Simulation summary

According to r2SCAN+rVV10 with HSE06 band edges, a C2/m tantalum diarsenide (201̄)/I4/mmm Sr₂ZnN₂(110) Schottky contact (remark: this method failed a lab check: a barrier's change between two metals on one substrate) has a ΦBn of -0.03 eV and a ΦBp of 1.65 eV.
According to r2SCAN+rVV10, P4̄m2 AlInP₂(001) [zincblende (100)] covered by I4̄2d zinc tin arsenide (100), lattice match 4 (remark: not checked against measurements) has a VBO (ZnSnAs₂ relative to AlInP₂) of 0.75 eV and a CBO (ZnSnAs₂ relative to AlInP₂) of -0.78 eV.
According to r2SCAN+rVV10, a film of Pm3̄m YbHg(110) on F4̄3m indium antimonide (110) (remark: this method failed a lab check: work of separation) has a separation work of 1.30 J/m².
At the r2SCAN+rVV10 with HSE06 band edges level, P6₃mc aluminum nitride (112̄0) covered by Pna2₁ lithium triborate (100) shows a VBO (LiB₃O₅ relative to AlN) of -2.27 eV and a CBO (LiB₃O₅ relative to AlN) of 0.51 eV.
At the r2SCAN+rVV10 level, C2/m In2Ge2O7(010) on R-3 ZnTiO3(0001) shows a separation work of 1.54 J/m², a shortest nearest-neighbour distance across the interface of 1.90 Å and an interface dipole potential step ΔV of 0.74 eV.
At the r2SCAN+rVV10 with HSE06 band edges level, Fm-3m CaO(100) on R3c LiTaO3(11-20) shows a VBO (CaO relative to LiTaO₃) of 1.69 eV and a CBO (CaO relative to LiTaO₃) of 1.76 eV.
At the r2SCAN+rVV10 level, a film of Pmc2₁ AlGaN₂(010) on Fm3̄m titanium carbide (100) (remark: an idealized interface; this method failed its lab check) shows an inverse interface capacitance 1/Ci (ions frozen) of 0.2 m²/F and a clamped-ion EOT penalty of 0.1 Å.
At the r2SCAN level, Co_Ti substitutional defect at the Si₀.₅Ge₀.₅(001)/C49-TiSi₂(010) interface (0.81×10¹⁴ per cm²) (remark: another sort of site lies lower; an idealized interface; this method failed its lab check) shows a segregation energy referenced to the C49-TiSi₂ interior (negative favours the interface) of -1.56 eV and an n-type SBH modulation by the interfacial dopant, relative to the undoped contact of 0.02 eV.
According to r2SCAN+rVV10, a film of I4₁/amd dimolybdenum nitride (001) on P4̄2₁m barium triselenide (100) has a shortest nearest-neighbour distance across the interface of 2.61 Å and an interface dipole potential step ΔV of -1.39 eV.
According to r2SCAN+rVV10, the magnesium(0001)–ML WSSe (Se side down) interface has an unrelaxed interfacial cleavage energy of 0.386 J/m², a height of the monolayer above the substrate surface of 2.937 Å, a contact work function of 3.918 eV and a change in vacuum level upon adsorption of the 2D material of 0.748 eV.
At the r2SCAN+rVV10 level, Li-terminated γ-LiAlO2-structured lithium aluminate (101) covered by rhodium(111) shows an interfacial spacing d of 1.89 Å.
According to r2SCAN, crystalline W₃MoN₄ on hafnium oxide, with 4.5 O/nm² at the interface (remark: a learned potential made the glass) has a vacuum work function of the electrode cleaved from the insulator of 5.913 eV.